At the ωB97M-V/SMD//B3LYP-D4 level, the second transition state in the aqueous cleavage of the Si-O bond of Si(CH3)2(OH)-OSiH3 (a cluster model of a low-k organosilicate) by two HF (3 further explicit waters, etchant at 1 mol/L, its parts already together, associative path; at this point: Si-O breaks and 2 H transfers) shows a WBI of the Si–O bond to the leaving group of 0.39, an IAO partial charge of the central Si of 1.72 e and an IAO-derived partial atomic charge on the O being displaced of -0.93 e.

At the rev-vdW-DF2 level, the reaction Ir(MeCp)(cod)* → Ir(cod)* + (MeCp)* on Ir(211) precovered with 1.1 (MeCp) per nm² (1.82 nm² cell, cod: 1,5-cyclooctadiene) (remark: this method missed its lab check on clean surfaces' barriers) shows a transition-state energy referenced to the vapor-phase reactant of -3.55 eV.

At the rev-vdW-DF2 level, the band of the C-H stretch of CH3 bonded to N (mixed with the antisymmetric C-H stretch of CH3 bonded to N; the higher in wavenumber of 2 such; one mode per cell) at the reacting site after the step HfCp(NMe2)3 → Hf(C5H5)(NMe2)2* + NMe2* on clean silicon (100) surface with p(2×2) dimer buckling (simulation cell of 1.2 nm²) (remark: the product may have lower forms) shows an average length of the stretching bonds of 1.109 angstrom.

At the PBEsol on r2SCAN geometries level, an extra Sn atom in amorphous TiB2 (relaxed from the largest voids, mean over sites) (remark: not checked against measurements; a learned potential made the glass; an estimate, as the glass settled further at some sites; the glass settled further at some sites) shows a formation energy in the Sn-rich limit (bulk Sn reference) of 1.26 eV.